DFT-r2SCAN predicts that Th2Cu4GaSi3 (P-4m2) has a ħω_p (intraband, unscreened) of 3.63 eV, a minimum unscreened plasma energy over polarizations of 2.68 eV, a lowest-energy plasmon of 15.52 eV, an opaque-surface solar absorptance α_sol of 44 %, a VLT (10 nm film) of 20 % and a width of the hyperbolic frequency range of 0.00 eV.
r²SCAN+U gives RhMnO4 (P21/c, #14) a calculated bandgap energy of 0.00 eV.
DFT-r2SCAN predicts that PtFe2CrN (P4/mmm, #123) has a N_3d(EF) of Cr in states/(eV·Cr atom) of 0.43, a N_3d(EF) of Fe in states/(eV·Fe atom) of 0.73, a N_5d(EF) of Pt in states/(eV·Pt atom) of 0.21 and a N_2p(EF) of N in states/(eV·N atom) of 0.062.
DFT-r2SCAN gives V2MoCo9 (P4/mmm) a formation enthalpy of 0.04 eV atom⁻¹.
DFT-r2SCAN gives ZrAgAuZn (F-43m) an average volume per atom of 17.6 Å^3/atom.
DFT-r2SCAN gives MgAg2Au3 (Cmmm) a CIELAB lightness L* of 90, an a* of 3, a b* of 6 and a C* value in CIELAB color space of 6.
r²SCAN+U predicts that V2Am5O12 (C2/m, #12) has an electric field gradient Vzz at V of 4.86 ×10²¹ V/m², a ηQ(V) of 0.01, a V NQCC (absolute value) of 6.11 MHz and a highest-frequency V NQR line of 1.31 MHz.
DFT-r2SCAN predicts that the 99Ru Mössbauer spectrum of Sc8Ni2Ru (C2/m) has a chemical isomer shift of Ru relative to ruthenium metal of 0.20 mm/s, a Ru Mössbauer quadrupole coupling constant e²qQ of 0.37 mm/s, an electric field gradient Vzz at Ru of 4.83 ×10²¹ V/m² and a ηQ(Ru) of 0.27.
DFT-r2SCAN predicts that Sc2IrAl (P4/mmm) has a calculated bandgap energy of 0.00 eV.
r²SCAN + spin-orbit coupling predicts that SrB2Br8 (C2/c, #15) has a spin splitting of the valence band of 0.00 meV, a linear spin-splitting coefficient for holes of 0.00 eV Å, a conduction-band spin splitting of 0.00 meV and a k-linear conduction-band spin-splitting coefficient of 0.00 eV Å.
DFT-r2SCAN predicts that Zn2AuSc (F-43m, #216) has a ħω_p (intraband, unscreened) of 5.35 eV, a lowest-energy plasmon of 13.01 eV, a plasmonic quality factor −ε1/ε2 at 633 nm of 0.66, an opaque-surface solar absorptance α_sol of 41 %, a VLT (10 nm film) of 36 % and a mean imaginary part of the interband dielectric function from 800 to 2500 nm of 28.
r²SCAN+rVV10 predicts that RbTlZn2Cl6 (C2/c) has an occupation n_4p per Rb atom of 6.0, a band center ε_4p − E_VBM of occupied Rb states of -8.71 eV, an occupation n_6s per Tl atom of 1.9, a band center ε_6s − E_VBM of occupied Tl states of -2.65 eV, an occupation n_6p per Tl atom of 0.7 and an occupation n_3d per Zn atom of 10.